Calculations on an N atom (in H3N2; bonded to 2 H and N, and to Ru of the surface) of the adsorbed product of the step N2H4 → NHNH2* + H* (N2H4 dissociates at a bond to H) on Ru(0001), with a quarter layer of O in hcp hollows (2×2) (coverage 0.99 per nm²) with r2SCAN ΔSCF on r2SCAN+rVV10 geometries (remark: not checked against measurements; the product may have lower forms) yield a N 1s binding energy shift with respect to N bound to 2 H and another N in gaseous N2H4 (adsorbate-free surface's work function added) of -0.16 eV, an initial-state N 1s CLS vs N bonded to 2 H and N in N2H4(g), with the adsorbate-free surface work function Φ added of 3.41 eV and a screening contribution to the N 1s binding energy shift with respect to N bound to 2 H and N in gaseous N2H4 (adsorbate-free surface work function added) of -3.57 eV.

With r2SCAN, we obtain for an In atom (bonded to 6 O; 2.74 Å from the defect) at interstitial H (charge +1; as a hydroxyl; nearest metals In at 2.5 Å, Ga at 2.7 Å, In at 2.7 Å, In at 2.8 Å and In at 3.1 Å) in amorphous indium gallium zinc oxide with an atomic ratio of In:Ga:Zn = 2:1:1 (remark: such values missed their lab check, which had only other elements; a learned potential made the glass) a ¹¹⁵In nuclear quadrupole coupling constant (C_Q) of -228 MHz and an EFG tensor asymmetry of 0.54.

With r2SCAN+rVV10//rev-vdW-DF2, we obtain for the elementary step CCC(C)O* + * → CCO* + C2* on Mo(321) (remark: the same calculation in rev-vdW-DF2 missed its lab check) an intrinsic activation energy of the surface step, from the adsorbed reactant of 0.26 eV.

With harmonic transition-state theory on rev-vdW-DF2, we obtain for the elementary step cyclo[CH(O)CHCHCHCH]* + O* -> cyclo[CCHCH(O)CHCH]* + OH* on the Ir(211) surface (remark: this method missed its lab check on barriers; a much lower path may exist) a log10(k_f/s⁻¹) at 200 °C, per site at unit coverages of -7.8, a log10(k_f/s⁻¹) at 300 °C, per site at unit coverages of -4.2, a log10(k_f/s⁻¹) at 400 °C, per site at unit coverages of -1.6 and a log10 of the reverse rate constant in s⁻¹ at 300 °C, per site at unit coverages of 1.3.

With r2SCAN+rVV10, we obtain for SiH2(NHtBu)2 adsorbed on Si(100)-(2×1), with one Cl on each dimer atom (associative (non-dissociative) adsorption at 0.42 nm⁻²) a surface distortion energy of 0.00 eV, an E_def(adsorbate) of 0.01 eV, an interaction energy of the deformed adsorbate and surface of -0.50 eV and an E_ads,nl (nonlocal dispersion part of the adsorption energy) of -0.38 eV.

Calculations on an isolated pair of neutral S and Ba atoms (lowest electronic state found) with scalar-relativistic r2SCAN yield an energy of the second-lowest electron configuration found relative to the lowest at r = 1.1 Å of 0.58 eV, an energy of the second-lowest electron configuration found relative to the lowest at r = 1.3 Å of 0.67 eV, an energy of the second-lowest electron configuration found relative to the lowest at r = 1.4 Å of 0.02 eV, an energy of the second-lowest electron configuration found relative to the lowest at r = 1.5 Å of 0.46 eV and an energy of the second-lowest electron configuration found relative to the lowest at r = 1.6 Å of 0.48 eV.

Calculations on Al(CH3O)Cl2 on the Al-terminated (110) surface of Al3Ta with rev-vdW-DF2 (remark: this method missed its lab check on binding energies) yield a G_ads (harmonic), 10 Pa, 200 °C of -1.45 eV, a G_ads (harmonic), 10 Pa, 300 °C of -1.17 eV and a G_ads (harmonic), 10 Pa, 400 °C of -0.90 eV.

With r2SCAN+rVV10, we obtain for the reaction PH3(g) → PH2* + H* (dissociative adsorption; PH2 goes to the Ge atom and H to the Sn atom) at the two atoms of one dimer (bare Ge and bare Sn) on H-terminated Ge(001)-(2×1) except at the reaction site (2.56 nm² surface cell) (remark: not checked against measurements) an energy of adsorption before reaction, with negative values for bound states of -1.02 eV and an energy of the product relative to the separated reactants of -1.35 eV.